Computed values

Q: What does DFT-PBEsol give for LiNaAl2Se4 (I-42m)?
A: The hole effective mass (harmonic mean over directions) is 1.123 m0, the modulus of rigidity (Hill average) is 9.90 GPa, the Young's modulus (Voigt–Reuss–Hill average) is 27.44 GPa, the single-crystal elastic constant C11 is 51.50 GPa and the single-crystal elastic constant C12 is 43.90 GPa.

Q: What does r2SCAN+rVV10 give for PdS6Br2 (P-1) (+0.5% uniaxial strain parallel to [001])?
A: The hole effective mass (harmonic mean over directions) is 1.292 m0, the strain energy E_s is 0.019 meV atom⁻¹ and the σ (uniaxial, tension positive) is 0.091 GPa.